Computed values

Ir(111)-(2×2) with 0.25 ML of O in fcc sites, surface Ir atom (bonded to O and 9 Ir, and to Cl of the adsorbate; 1.0 Å below the adsorbate-free surface's top heavy atom) beside reacted MoCl5 (split into Cl4Mo (on Ir and O) and Cl (on Ir)), coverage 0.98 × 10¹⁴ cm⁻² by RPBE ΔSCF on r²SCAN+rVV10 geometries (remark: its lab check passed, but had no case like this; other products may be lower) => E_B(Ir 4f7/2) (E_F = 0, calibrated to one experimental line) 60.90 eV, Ir 4f7/2 binding energy shift relative to the substrate peak 0.09 eV